Calculated properties

compound  symmetry  system  functional  result  observed
GeSiO4  #65  -  evGW0@r2SCAN  theoretical min. direct gap 6.349 eV  -
YSAt  #11  fixed BiSAt cell  HLE16  theoretical min. direct gap 3.361 eV  -
GeBiTe3  #148  -  HSE12s  theoretical min. direct gap 0.492 eV  -
InPS3Se  #1  uniaxial strain ε = +3% along [001]  GW (G₀W₀@HSE06)  theoretical min. direct gap 3.957 eV  -
SiC  #44  +3% equibiaxial strain in (001), other strain components zero  SCAN0  theoretical min. direct gap 3.292 eV  unstrained SiC (3C, F-43m): smallest direct gap 6.0 eV (298 K)
ScY3O6  #148  uniaxially strained by +2% along [11-20], zero transverse strain  HISS  theoretical min. direct gap 6.918 eV  -
Mg2CuInS4  I-42m  -  DD-r2SCANH  theoretical min. direct gap 2.865 eV  -
Sc2AlGaN4  C2/m  -  HISS  theoretical min. direct gap 3.432 eV; orientationally averaged effective hole mass (harmonic average) 0.649 m_0; VRH shear modulus G 149.6 GPa; Hill-averaged Young's modulus 374.5 GPa; VRH Poisson's ratio 0.251; longitudinal sound speed in the polycrystalline material 9.417 km/s  -
HfRb2F6  #225  -  HSE06  theoretical min. direct gap 9.161 eV  -
AcOH  #166  -  MS0  theoretical min. direct gap 4.069 eV  -
AuLaO  #129  -  r2SCAN+D4  theoretical min. direct gap 0.972 eV  -
Al3InN4  #156  under an applied pressure of 4 GPa  HSE03  theoretical min. direct gap 2.404 eV  -